Calculated properties

| Compound | Space group | Theory | max abs(m) in Fe atomic spheres [μB] | max abs(m) in O atomic spheres [μB] |
|---|---|---|---|---|
| Ba5SrLa2Fe4O15 | No. 9 | HSE | 3.91 | 0.20 |